Computed values

Formula	Space group	Case	Theory	Remark	Result
F-substituted SnO$_2$ (P42/mnm, 1.04% of the O sublattice, dopant concentration 5.7×10²⁰ cm⁻³)	-	neutral dopants on a regular lattice, r2SCAN cell of the dopant-free crystal, SOC off	TASK on r2SCAN geometries	not checked against measurements	number of free electrons donated by each dopant atom 1
AlN(10-10), with one NH2 on each top Al and one H on each top N	-	band of the N-H stretch of weakly hydrogen-bonded NH bonded to three Al (one mode per cell) at the reacting site after the step N-H* + SiMe3(NMe2) → N-SiMe3* + HNMe2, 0.9 nm² cell	DFT-PBEsol	the product may have lower forms	harmonic vibrational wavenumber ν̃ 3267 cm^-1
pristine NiSi(010) in the Pnma setting with b as the smallest lattice parameter	-	O atom (bonded to C, and to Si of the surface; O-C 1.27 Å, O-surface Si 1.78 Å) of intact adsorbed W(CO)6, adsorbed at an areal density of 0.89/nm²	PBEsol ΔSCF on r2SCAN+rVV10 geometries	its lab check passed, but had no case like this; the thin slab distorts; the surface is metastable, as it has a lower form; a bond of the surface opens	O 1s BE (vs. E$_F$, one-point calibration to experiment) 532.50 eV
Y on the Hf sublattice paired with a missing O atom at the 180° ferroelectric domain wall on (010) in polar orthorhombic (Pca2₁) Hf$_{0.5}$Zr$_{0.5}$O$_2$	-	polar layers in register with no change of tetragonal pattern, alternating cation planes normal to c, complex with q = +1 at (0, 0, 0) and (-0.25, -0.25, 0.25) referred to the non-polar parent cell, O site in 3-fold coordination, domain boundary area of 53 Å² per complex, boundary moving while oxygen ions remain in their cation tetrahedra	HSE06 on r2SCAN+rVV10 geometries	not checked against measurements	intrinsic domain-wall motion barrier (no defect) for the same wall area 0.145 eV
wurtzite Al$_{0.83}$Sc$_{0.17}$N:O with 12.5% anion-site substitution and 4.17% of cation sites vacant for charge compensation	-	cell and ions relaxed to zero stress, single Al$_{38}$Sc$_8$N$_{42}$O$_6$ SQS cell	DFT-HSE06	-	ε$_⊥$^S (static, E ⊥ c) 8.10; κ$_{33}$ (static, fixed strain) 12.70
aqueous oxidation of the Si-C bond of Si(OH)3-CH3 (a cluster model of a low-k organosilicate) by peracetic acid	-	reactants plus 3 explicit H2O, etchant conc. 1 M, multistep oxidative route	r2SCAN-D4/SMD//B3LYP-D4	this method missed its lab check; the change with temperature is unreliable	log10(k$_{Eyring}$/s⁻¹) per bond at 80 °C with 1 mol/L etchant -3.2
near-interface Sn_Zn in an a-Al$_2$O$_3$/a-InGaZn$_4$O$_7$ stack	-	depth in a-InGaZn$_4$O$_7$ = 2.3 Å, relative to interface 1	HISS	one site in one model; shallow levels aren't counted	stable charge state across the a-InGaZn$_4$O$_7$ band gap 2 e
dissociation step *Mo(C$_2$H$_5$)Br$_3$ → *MoBr$_3$ + *C$_2$H$_5$ on the (110) facet of Mo	-	-	harmonic transition-state theory on rev-vdW-DF2	this method missed its lab check on barriers; a lower path, on which other bonds change too, may exist; no saddle was found on the path; a reactant or product has no intact minimum; further bonds break past the saddle	lg(k$_{fwd}$/s⁻¹) at 200 °C 9.0; lg(k$_{fwd}$/s⁻¹) at 300 °C 9.9; lg(k$_{fwd}$/s⁻¹) at 400 °C 10.5
otherwise H-terminated Si(001)-2×1	-	band of the antisymmetric Ge-H stretch of GeH3 bonded to Ge (2 modes per cell) at the reacting site after the step GeH4(g) → GeH3* + H* (at the two atoms of one dimer (bare Si and bare Ge)), 2.4 nm² surface cell	DFT-PBEsol	the product may have lower forms	mean harmonic wavenumber weighted by IR intensity 2088 cm^-1
zinc selenide	F$\bar{4}$3m	ISF lying in the (111) plane, 2% biaxial tensile strain in the plane	LDA on r2SCAN geometries	-	electron potential-energy step across the fault, towards the cation face 0.019 eV
aqueous equilibrium [SiO(OH)3]⁻ + C6H5NO2 ⇌ [Si(C6H4NO2)(OH)4]⁻	-	ligand, in any protonation state: picolinate	DLPNO-CCSD(T)/CBS//B3LYP-D4 plus ωB97M-V/SMD solvation with no outer waters	not checked against measurements, and ωB97M-V/SMD's mean absolute error on binding constants is 8.1 log units	decadic logarithm of K$_{eq}$ at 25 °C -2.3
dihafnium silicide	I4/mcm	Si self-interstitial (Si$_{i}$)	DFT-PBEsol	the same calculation in r2SCAN missed its lab check on diffusion in compounds	activation energy for migration along [001] 0.42 eV; E$_a$ of diffusion along [001], formation energy included, stoichiometric material at 300 °C 4.93 eV
wurtzite gallium nitride	P6$_3$mc	Co interstitial (Co$_{i}$), charge +2, spin 3/2, about C3v symmetry, nucleus: Ga with 4 N at 1.93 to 2.00 Å, 4.04 Å from the atom with the most spin, mean of 3 alike	DD-PBE0 on HSE06 geometries	the isotropic part lacks core polarization	Fermi contact term for ⁶⁹Ga 5.81 MHz; b(⁶⁹Ga) (axial hf term, A∥ = a + 2b) 1.02 MHz
CaNi$_2$Ge$_2$	I4/mmm	orientation-averaged, single crystal, diffuse surface scattering (p = 0)	PBEsol + a Boltzmann size-effect model	not checked against measurements; its bulk resistivity comes from a calculation that missed its lab check	ρ$_{film}$ (5 nm, 295 K) 27.1 μΩ-cm; ρ$_{film}$ (10 nm, 295 K) 22.2 μΩ-cm; ρ$_{film}$ (20 nm, 295 K) 19.7 μΩ-cm; ρ$_{film}$ (50 nm, 295 K) 18.3 μΩ-cm
(2×2) phase of fcc-site O on Ir(111) at 1/4 ML coverage	-	Cl atom (bonded to Si, and to Ir of the surface; one of 2 alike) of intact adsorbed SiHCl3, adsorbed at an areal density of 0.98/nm²	RPBE ΔSCF on r2SCAN+rVV10 geometries	its lab check passed, but had no case like this; partly dissociated, with a bond stretched by over 18%; at best metastable, as a reacted form is lower	Cl 2p3/2 BE (vs. E$_F$, one-point calibration to experiment) 198.13 eV
Sn at the Rh(111)/α-quartz SiO$_2$(0001) coincidence interface with O-terminated SiO$_2$	-	Γ = 1/0.81 atoms/nm², 13:4 interface supercell, twisted by 13.9°, SiO$_2$ lattice strained -1.5% and -1.5%	DFT-r2SCAN	this method missed its lab check; an idealized interface, with no sites tried inside the SiO2; the host has moments that may be an artifact; the fracture surfaces are metastable; the bare oxygen-rich face may have a lower form	Rice-Wang change in work of separation per solute atom, solute on the Rh fracture surface (negative if embrittling) -1.19 eV; ΔW$_{sep}$ per unit area, solute staying with the Rh slab on separation -0.23 J m-2
ruthenium monosilicide	Pm$\bar{3}$m	Si on the Ru site (SiRu)	PBEsol + dilute-defect thermodynamics	not checked against measurements	E$_f$,eff (low T, stoichiometric composition) 2.94 eV
otherwise Cl-terminated Ge(001)-(2×1)	-	reaction GeH4(g) → GeH3* + H* (dissociative adsorption) at the two atoms of one dimer (bare Ge and bare Ge), 2.56 nm² supercell	transition-state theory on RPBE//r2SCAN+rVV10	r2SCAN+rVV10 missed its lab check on barriers	log10 of the reaction rate per free site in s⁻¹ from the gas at 1 Torr and 300 °C -4.8; log10 of the reaction rate per free site in s⁻¹ from the gas at 1 Torr and 400 °C -3.5; log10 of the reaction rate per free site in s⁻¹ from the gas at 1 Torr and 500 °C -2.6
gas-phase reaction ZnBr → Zn + Br	-	-	a collision-limit estimate on ωB97M(2)//PBE0-D3(BJ)	not checked against measurements	log10 of the upper-bound first-order rate constant (s⁻¹) in the high-pressure limit at 200 °C -4.0; log10 of the upper-bound first-order rate constant (s⁻¹) in the high-pressure limit at 300 °C -0.8; log10 of the upper-bound first-order rate constant (s⁻¹) in the high-pressure limit at 400 °C 1.3
cassiterite (tin dioxide)	-	W interstitial (W$_{i}$), dopant-favourable growth limit, μ_W − μ_W(elemental) = -0.93 eV	r2SCAN with HSE06 band edges	a lower state may be missing; an unsure finite-size correction; the guest may have taken a host atom's site; not checked against measurements	E$_{form}$ at the VBM (q = +6) -7.10 eV
pseudomorphic Cu/Pt(100)	-	-	rev-vdW-DF2	the same calculation in r2SCAN+rVV10 missed its lab check on wetting	energy cost per film atom of growing monolayer 1 from strain-free bulk metal (negative when wetting is favoured) -0.38 eV; ΔE per atom for adding monolayer 2 from unstrained bulk metal 0.04 eV; ΔE per atom for adding monolayer 3 from unstrained bulk metal 0.01 eV; difference in surface energy between the 1 ML-covered and clean substrate, film atoms referenced to the bulk metal -0.77 J m-2; adsorption energy per atom of the first monolayer, free-atom reference (positive = exothermic) 3.97 eV; first-monolayer subsurface energy relative to the surface overlayer, per atom (negative if burial is favoured) 0.11 eV
a-InGaZnO (In:Ga:Zn = 1:1:4) with one O atom replaced by N	-	-	DFT-HSE06	a learned potential made the glass; not checked against measurements, and a related check on crystals missed	standard deviation of the ε(+1/-1) transition level across defect sites 0.18 eV; intersite standard deviation of the height of the (+1/-1) level above the top of the valence band 0.17 eV
2Si+1Ga-backed N dangling-bond trap near Si$_3$N$_4$ on polar-face GaN	-	1.3 Å into the amorphous Si3N4 from interface 1, the Ga face, (0001), of GaN against Si3N4, total charge 0, reaction: N-H + H′2 → N-H′ + HH′	DFT-HSE06	one path at one site in one model; an end point may not be fully relaxed; more than one step, with one saddle converged; not checked against measurements	forward barrier height 1.23 eV
2H-tungsten diselenide	-	vacancy-vacancy pair (VW–VW), 2H polytype, at the measured lattice, charge 0, atom: W with 6 Se at 2.47 to 2.55 Å, 3.2 Å from the defect	r2SCAN ΔSCF	such values missed their lab check, which had only other elements	binding-energy shift of the W 4f photoemission peak from its position in the defect-free material 0.13 eV; initial-state contribution to the W 4f core-level shift relative to the perfect crystal 0.23 eV; final-state relaxation contribution to the W 4f BE shift from the perfect-lattice value -0.10 eV
the aqueous conversion of [Cu(C3H2O4)(OH)]²⁻ (T-shaped, singlet, ligand bound by 2 carboxyl O) to [Cu(C3H2O4)(OH)]²⁻ (linear, singlet, ligand bound by 1 carboxyl O)	-	ligand, in any protonation state: malonate	PBE0-D3(BJ)/SMD//B3LYP-D4 with no outer waters	not checked against measurements	ΔG⦵ at 25 °C -10.6 kJ/mol
the gas-phase dissociative ionization e⁻ + MeSO3H → CH2SO2OH + H⁺ + 2 e⁻	-	parent molecule: methanesulfonic acid	PBE0-D3(BJ)//ωB97X-D3(BJ)	not checked against measurements	thermochemical onset at 0 K 17.94 eV
gaseous RhCp	-	name: (cyclopentadienyl)rhodium	ωB97X-D3(BJ)	-	zero-point vibrational energy (ZPVE) 2.267 eV
amorphous Si$_3$N$_4$, surface groups: 4.3 NH$_2$/nm² + 4.3 NH/nm²	-	reaction [C11H19O2]* + Mo(CO)6 → [C11H19O2]Mo(CO)5* + CO at a full inhibitor layer of 2,2,6,6-tetramethyl-3,5-heptanedione (enol) (bound by Hthd + NH2* → C11H19O2* + NH3; 1.7 per nm²), less one molecule per cell,, 10 Pa gas pressure, 1.16 nm² cell	transition-state theory on HSE06-D3(BJ)//r2SCAN+rVV10	not checked against measurements; its edge-sharing tetrahedra may be unusually reactive; one patch of a glass that a learned potential made; the reference layer relaxed to a lower form; the slab has a lower form; with estimated vibrations	log10 of the first-order rate constant for reaction of the adsorbed species, in s⁻¹, at 250 °C -4.9
otherwise Cl-terminated Si(001)-(2×1) with rebonded SB steps	-	reaction Br* + H* → HBr(g) (recombinative desorption) at two neighbouring rebonded atoms at a step's foot (Si-Br and Ge-H), 4.73 nm² supercell	transition-state theory on r2SCAN+rVV10	this method missed its lab check on barriers; the products lie above the transition state; the saddle may be that of another motion	log10(k/s⁻¹) at 400 °C -3.7; log10(k/s⁻¹) at 600 °C 0.4; log10(k/s⁻¹) at 800 °C 2.9; log10(k/s⁻¹) at 1000 °C 4.7
reaction Rh(cyclo[CCH2CH2CHCHCH2CH2CH])(EtCp)* → Rh(EtCp)* + cyclo[CCH2CH2CHCHCH2CH2CH]* on Rh(211)	-	-	rev-vdW-DF2	this method missed its lab check; the saddle is mainly another motion than the bond's breaking	activation energy (E$_a$) relative to the adsorbed reactant state 0.41 eV
gas-phase reaction PCl2Br → PCl2 + Br	-	-	PBE0-D3(BJ)	-	P-Br bond distance to the departing ligand in the reactant complex 2.221 Å; total WMBO to the leaving ligand 0.96; reciprocal of the compliance constant of the bond that breaks 199 N/m; Bader charge of the leaving ligand in the reactant -0.34 e; D$_e$ to unrelaxed fragments 271 kJ/mol
4H-SiC(0001), with one H on each top Si atom	-	reaction Mo(CO)6 → Mo(CO)5* + CO, 0.98 nm² cell, gas at 10 Pa	transition-state theory on rev-vdW-DF2//r2SCAN+rVV10	this method missed its lab check on sticking probabilities; on the hexagonally stacked one of this polytype's two terraces; the saddle may be that of another motion	activation energy of the reaction from the adsorbed state, from the local Arrhenius slope at 250 °C 1.57 eV; log10 of the first-order rate constant for reaction of the adsorbed species, in s⁻¹, at 250 °C -1.3; log10(k$_{rev}$/s⁻¹) at 250 °C 7.1; lg of the reactive collision probability at the surface at 250 °C -16.1